{"formula": "YRu6As4", "sg": "P-6m2", "case": "neutral V(Ru) (12-fold site), supercell of 33 atoms", "xc": "r²SCAN", "mean outward NN displacement Δr around the defect [Å]": -0.017, "largest host-atom relaxation distance [Å]": 0.065}
{"formula": "rutile SnO2", "sg": "P42/mnm", "case": "(101) surface, 10.7 Å film", "xc": "r²SCAN", "valence band maximum below the vacuum level [eV]": 7.5, "lab value": "SnO2 (P42/mnm): ionisation energy 7.9 eV"}
{"formula": "HfCuGe2(1 0 0) surface", "sg": "P4/nmm", "case": "5.6 Å thin film", "xc": "r²SCAN", "density of states within about 0.2 eV of the Fermi energy [states/eV per atom]": 0.601}
{"formula": "YZnPS", "case": "sheet", "xc": "GAM", "valence band maximum below the vacuum level [eV]": 6.1}
{"formula": "ordered Mg0.8Zn0.2Y", "sg": "P4/mmm", "case": "Ca(Y) (site 2 of 3), 20% Ca-doped", "xc": "r²SCAN", "density of states within about 0.4 eV of the Fermi energy [states/eV per atom]": 0.879}
{"formula": "Ba4AlIn3Sn4H4", "sg": "P3m1", "xc": "r²SCAN", "calculated electronic band gap [eV]": 0.7}
{"formula": "Ag3NbSe2Te2", "sg": "Cmm2", "case": "neutral Nb(i), 32-atom cell, chemical potentials of the pure elements", "xc": "WC", "remark": "doubtful: it includes the strain energy of another functional's geometry", "formation energy [eV]": 1.3}
{"formula": "ScCuSe2", "sg": "P2/m", "case": "Sb(Se) (next to 2 Cu and 3 Sc), 1 out of 16", "xc": "HSE06", "remark": "doubtful: it includes the strain energy of another functional's geometry", "energy of substitution [eV]": 3.0}
{"formula": "Ta2Se", "sg": "P4/nmm", "case": "Zr(Ta) (14-fold site), 1 out of 16", "xc": "rMS-RPBEl", "density of states within about 0.4 eV of the Fermi energy [states/eV per atom]": 0.562}
{"formula": "Sr3YZn4", "sg": "P4/mmm", "xc": "PBEsol", "compression modulus [GPa]": 36}
{"formula": "LaRh2SbAs(1 0 0) surface", "sg": "P4/nmm", "case": "8.8 Å thin film", "xc": "PBEsol", "density of states within about 0.2 eV of the Fermi energy [states/eV per atom]": 0.622}
{"formula": "HfTi3Cr3N7", "sg": "I4mm", "case": "O(N) (site 6 of 7), 7.14% O-doped", "xc": "HSE06", "remark": "not the ground state", "total magnetic moment per cell [μ_B]": 17.12, "largest atomic spin magnetic moment [μ_B]": 2.877}
{"formula": "MnPd4Cu2Ni2", "sg": "Imm2", "xc": "PBEsol", "total magnetic moment per atom [μB per atom]": 0.6}
{"formula": "Y4Sb3S", "sg": "Cmmm", "case": "neutral Y(i), supercell of 32 atoms", "xc": "optB88-vdW", "density of states within about 0.4 eV of the Fermi energy [states/eV per atom]": 0.380}
{"formula": "In2GaAs3", "sg": "Cmc21", "case": "(100) surface, 8.2 Å film", "xc": "HSE06", "electron affinity [eV]": 3.7}
{"formula": "NaLa2TlS4", "sg": "P2/m", "xc": "HSE06", "cell volume per atom [Å³ per atom]": 28}